| Formula | Space group | System | Method | Remark | Result | measured |
|---|---|---|---|---|---|---|
| CdInSbS | R3m | (11-20) surface, 8.8 Å film | r2SCAN | - | avg. NN distance rNN 2.589 Å; film thickness t from the outermost nuclear positions 7.795 Å; minimum nearest-neighbour distance 2.478 Å | - |
| (11-20)-oriented LaScO3 surface | P-6m2, hexagonal | film thickness 8.9 Å | HSE06 | - | surface energy per unit area 1.76 J m-2 | - |
| Li2GeSO2 | Cc, monoclinic | - | PBEsol | - | formation energy per atom -1.52 eV atom⁻¹ | - |
| YScRuAg | P4mm, tetragonal | - | optB88-vdW | - | near-Fermi-level density of states (DOS, window half-width ≈ 0.2 eV) 0.631 states/eV per atom | - |
| Cd4Hg3S5Se2 | Cm, monoclinic | iodine-on-selenium substitution (next to 3 Cd and 1 Hg), substitution level 1/6 | r2SCAN | - | substitution energy E_sub 0.51 eV | - |
| NaLuPd6O8 | Pm-3 | neutral Pd interstitial, 32-atom cell | HSE06 | - | calculated largest energy gap near the Fermi level 0.579 eV; calculated energy gap between occupied and unoccupied states 0.579 eV | - |
| GaAl5As4Sb2 | P3m1, trigonal | neutral antimony-site vacancy (site 1 of 2), 48-atom supercell, referenced to the pure elements | r2SCAN+rVV10 | doubtful | formation enthalpy 3.19 eV | - |
| Ga3AlN2P2 | P1 | neutral P vacancy (site 4 of 4), 32-atom cell | HSE06 | - | calculated energy gap between occupied and unoccupied states 0.000 eV | - |
| ordered Hf0.25Zr0.75Se0.25Te1.75 | Pm, monoclinic | neutral tellurium-site vacancy (site 5 of 7), periodic cell with 24 atoms | SCAN+rVV10 | - | near-Fermi-level density of states (DOS, window half-width ≈ 0.4 eV) 0.402 states/eV per atom | - |
| (100)-oriented Ni5Ge surface | C2/m, monoclinic | film thickness 14.7 Å | HSE06 | - | calculated VBM–CBM gap 0.00 eV | - |
| TaIrZn2 | I-4m2 | (100) surface, 8.3 Å film | PET-OMat-S (machine-learned potential) | - | surface energy per unit area 1.74 J m-2 | - |
| Sc3Co2Al4 | P-6, hexagonal | neutral aluminum-on-scandium antisite defect, 27-atom supercell, referenced to the pure elements | MACE-MPA-0 (machine-learned potential) | - | formation enthalpy 0.61 eV | - |
| Ir3Co4 | Imm2, orthorhombic | - | r2SCAN | not the ground state | calculated VBM–CBM gap 0.00 eV | - |
| Ag2CuAsSe4 | I-4, tetragonal | - | HISS | - | calculated largest energy gap near the Fermi level 1.174 eV; calculated energy gap between occupied and unoccupied states 1.174 eV | - |
| PbBi3Fe3TiO12 | P1, triclinic | neutral oxygen-site vacancy (site 11 of 12), 40-atom supercell, referenced to the pure elements | HSE06 | not the ground state | formation enthalpy 3.15 eV | - |
| CoPtNi3Al5 | P4mm, tetragonal | mercury-on-aluminum substitution (site 5 of 5), substitution level 1/20 | r2SCAN | - | near-Fermi-level density of states (DOS, window half-width ≈ 0.4 eV) 0.452 states/eV per atom | - |
| BaNiSe2O8 | R-3, rhombohedral | - | HSE06 | - | calculated largest energy gap near the Fermi level 5.302 eV; calculated energy gap between occupied and unoccupied states 5.302 eV; maximum site-projected spin moment 1.781 μ_B | - |
| ordered HgS0.6Se0.4 | C2, monoclinic | - | HISS+SOC | - | calculated VBM–CBM gap 0.47 eV | - |
| Au7Ag5 | C2/m, monoclinic | neutral silver-site vacancy (next to 2 Ag and 10 Au), periodic cell with 36 atoms | rev-vdW-DF2 | - | near-Fermi-level density of states (DOS, window half-width ≈ 0.4 eV) 0.274 states/eV per atom | - |
| MgY2ScC | P4/mmm, tetragonal | hafnium-on-scandium substitution, substitution level 1/6 | r2SCAN | - | substitution energy E_sub 0.07 eV | - |
| Ga6P4AsSb | P3m1, trigonal | germanium-on-phosphorus substitution (site 4 of 4), substitution level 1/16 | r2SCAN | - | a-axis length 3.955 Å; unit-cell parameter c 19.56 Å; average of the 4 shortest interatomic distances from the doping site 2.406 Å; relative change in mean atomic volume 0.409 % | - |
| FeCo3Ni3 | P63/m, hexagonal | - | r2SCAN | - | near-Fermi-level density of states (DOS, window half-width ≈ 0.4 eV) 0.662 states/eV per atom; spin polarization around the Fermi energy -59.69 %; maximum site-projected spin moment 3.001 μ_B | - |
| Zr4PdAu | P4/mmm | neutral Au-on-Pd antisite, 24-atom cell | PBEsol | - | near-Fermi-level density of states (DOS, window half-width ≈ 0.4 eV) 0.672 states/eV per atom | - |
| Zn2SnSi2O8 | C2/m, monoclinic | neutral tin-on-zinc antisite defect, periodic cell with 26 atoms | PBEsol | doubtful | calculated largest energy gap near the Fermi level 0.809 eV | - |
| (001)-oriented Au4Al surface | P213, cubic | film thickness 6.9 Å | HSE06 | - | calculated VBM–CBM gap 0.00 eV | bulk Au4Al (P213): band gap 0 eV (a metal, no gap) |
| SrZnBi2 | I4/mmm, tetragonal | neutral strontium-site vacancy, periodic cell with 32 atoms | r2SCAN | - | near-Fermi-level density of states (DOS, window half-width ≈ 0.4 eV) 0.280 states/eV per atom | - |
| Ti2VPd8 | C2/m, monoclinic | - | PBEsol | - | minimum nearest-neighbour distance 2.606 Å | - |
| Sn3Ge3SeS3Te2 | Cm, monoclinic | - | PET-OMat-S (machine-learned potential) | - | formation energy per atom -0.27 eV atom⁻¹ | - |
| (11-20)-oriented PbSnSe2 surface | R-3m, rhombohedral | film thickness 8.5 Å | LDA | doubtful: it includes the strain energy of another functional's geometry | surface energy per unit area 0.44 J m-2 | - |
| Ca2MgRh4As3 | P-4m2, tetragonal | bismuth-on-arsenic substitution (4-fold site), substitution level 1/12 | rev-vdW-DF2 | doubtful: it includes the strain energy of another functional's geometry | substitution energy E_sub 0.17 eV | - |
| Mg2CdHgSe4 | I-42m | Te substituting for Se, 1 in 16 | HSE06 | doubtful: it includes the strain energy of another functional's geometry | substitution energy E_sub 0.59 eV | - |
| CaCu3Sn4O12 | Im-3, cubic | selenium-on-oxygen substitution, substitution level 1/24 | HISS | - | calculated largest energy gap near the Fermi level 3.244 eV; calculated energy gap between occupied and unoccupied states 3.244 eV; net spin magnetisation per cell 6 μ_B; maximum site-projected spin moment 0.797 μ_B | - |